Computed values

DFT (PBEsol) gives a neutral Hf interstitial in Hf6PdAs2 (P31m) (27-atom cell, from the pure elements) a formation enthalpy of 3.77 eV.
HSE06 hybrid DFT predicts that a neutral Co vacancy in TiCoSn (P63/mmc) (36-atom cell, from the pure elements) (remark: doubtful: it includes the strain energy of another functional's geometry) has a formation enthalpy of -0.15 eV.
MACE-MPA-0+D3(BJ) (machine-learned potential) predicts that a neutral vacancy on the H sublattice (V$_{\mathrm{H}}$) (site 1 of 2) in HfTeH$_{2}$ (R3m) (64-atom supercell, referenced to the pure elements) has a formation enthalpy of 0.81 eV.
r2SCAN meta-GGA gives a neutral O interstitial (O$_{\mathrm{i}}$) in In$_{6}$PAs$_{5}$ (R3) (24-atom supercell, referenced to the pure elements) a formation enthalpy of -1.39 eV.
rev-vdW-DF2 gives a neutral Ta antisite on the Nb site (Ta$_{\mathrm{Nb}}$) in NbTa$_{4}$Ti$_{2}$ (P-1) (35-atom supercell, referenced to the pure elements) (remark: doubtful: it includes the strain energy of another functional's geometry) a formation enthalpy of 0.08 eV.
PET-MAD-S 1.6 (machine-learned potential) gives a neutral vacancy on the Sr sublattice (V$_{\mathrm{Sr}}$) in Rh$_{5}$Sr$_{8}$ (Pm-3m) (26-atom host supercell, Sr-rich regime) a formation enthalpy of 1.83 eV.
DFT (PBEsol) gives a neutral vacancy on the Ag sublattice (V$_{\mathrm{Ag}}$) in Au$_{2}$AgCsSe$_{2}$ (C2/m) (36-atom supercell, referenced to the pure elements) a formation enthalpy of 0.89 eV.
HSE06+D3(BJ) gives a neutral Te antisite on the Se site (Te$_{\mathrm{Se}}$) (site 4 of 6) in Hf$_{4}$SSe$_{6}$Te (Cm) (36-atom supercell, referenced to the pure elements) (remark: doubtful: it includes the strain energy of another functional's geometry) a formation enthalpy of 0.79 eV.